Computed values

At the r2SCAN level, Na_i in tetragonal perovskite barium titanium oxide (remark: the perfect host is probably unstable at 0 K) shows a net atomic charge of Na from Bader analysis, defect charge state +1 of 0.81 e. At the r²SCAN+rVV10 level, baddeleyite-type TiO2 with 6 Hf for Ti in 8 formula units (one quasi-random structure, cell and atomic positions fully optimized) (remark: not checked against measurements; these methods wrongly put other TiO2 phases below rutile; the baddeleyite-type cell's phonons weren't tested) shows an E_rel (rutile reference) of -105.9 meV per formula unit. According to ωB97M-V//r²SCAN+rVV10, H2 adsorbed on H-terminated Si(111), with one H on each top Si atom (associative (non-dissociative) adsorption at 0.87 nm⁻²) (remark: not checked against measurements) has an adsorption energy (negative if bound) of -0.03 eV. At the PBEsol + Boltzmann transport with a constant relaxation time level, α-zirconium (space group P63/mmc, No. 194) (relaxed using the r2SCAN functional) (remark: the same calculation in r2SCAN missed its lab check on Hall coefficients for a constant mean free path) shows a low-field Hall coefficient R_0 for H ∥ a at T = 295 K of -1.96 ×10⁻¹⁰ m³/C, a low-field ordinary R_H (295 K, H ∥ c) of 3.56 ×10⁻¹⁰ m³/C and an ordinary ⟨R_H⟩ (295 K, B → 0, orientation average) of -0.118 ×10⁻¹⁰ m³/C. At the CCSD(T)//PBE0-D3(BJ) level, the gas-phase reaction IrCp(cod) + NH3 → Ir(NH2)(cod) + CpH (cod: 1,5-cyclooctadiene) (remark: not checked against measurements; a species has a lower, rearranged form) shows a heat of reaction at 298 K (ΔH, negative if exothermic) of 226.2 kJ mol⁻¹. At the scalar-relativistic r²SCAN level, an isolated pair of neutral Ne and V atoms (lowest electronic state found, spin-unrestricted) shows a N_α − N_β at R = 0.4 Å of 1, a N_α − N_β at R = 0.45 Å of 1, a N_α − N_β at R = 0.5 Å of 1, a N_α − N_β at R = 0.6 Å of 1, a N_α − N_β at R = 0.7 Å of 1 and a N_α − N_β at R = 0.8 Å of 1. At the PBEsol ΔSCF on r²SCAN+rVV10 geometries level, a C atom (bonded to 2 H and 2 C; C-C 1.52 to 1.54 Å) of intact adsorbed BuPO3H2 on amorphous SiO2 after drying, with 1.4 free OH/nm² and exposed, strained Si centers (θ = 0.69 nm⁻²) (remark: not checked against measurements; one small patch, and a learned potential made the glass; the surface is metastable, as it has a lower form; at best metastable, as a reacted form is lower) shows a core-level C 1s binding-energy shift (relative to C bonded to 2 H and 2 C in gaseous BuPO3H2, 1.52 and 1.53 Å from its heavy neighbours) of 0.51 eV. According to RPBE on rescaled rev-vdW-DF2 geometries, one phosphorus atom incorporated on the tantalum sublattice of TaSi2 at 4.2 Å below the silicon-terminated (10-12) face (optimized geometry has P off its nominal site) (remark: the same calculation in rev-vdW-DF2 missed its lab check on pure metals; metastable, as a structure with a displaced host atom lies lower) has a formation energy of substitutional P at the Ta site relative to PH3(g) − 3/2 H2(g) and Ta(s) of 3.95 eV. According to HSE06, O_i in 4H-carborundum (space group P63mc, No. 186) (4H structure, net charge -2) has an O–C distance (4th to 6th nearest C atoms) of 2.31 Å and an O–C stretching force constant for the 4th to 6th nearest C atoms of 8.5 eV/Å². According to CCSD(T)//ωB97X-D3(BJ), the reaction SiF4(NH3)(g) + e⁻ → SiF4⁻(g) + NH3⁺(g) + e⁻ (remark: not checked against measurements) has a 0 K thermochemical threshold energy of 10.90 eV. According to optB88-vdW//r²SCAN+rVV10, HfI4 adsorbed on a-Si3N4 with 4.3 NH2/nm² and 4.3 NH/nm² (1.16 nm² of surface per supercell) (remark: not checked against measurements; includes a surface proton's move; one patch of a glass that a learned potential made; the slab has a lower form) has an energy of molecular adsorption, with negative values meaning bound of -2.28 eV. According to r2SCAN, an O atom (bonded to 2 In, 1 Ga and 1 Zn; 2.85 Å from the defect) at an O vacancy holding two H (charge +2; as one H on metal and a hydroxyl; the missing O was bonded to 3 In; nearest metals In at 2.0 Å, In at 2.3 Å, In at 2.6 Å, In at 2.9 Å and In at 3.3 Å) in amorphous In-Ga-Zn oxide (In:Ga:Zn = 5:1:6) (remark: such values missed their lab check; a learned potential made the glass) has an electric quadrupole coupling constant C_Q of the O-17 nucleus of -2.83 MHz and a quadrupole asymmetry parameter η of 0.72.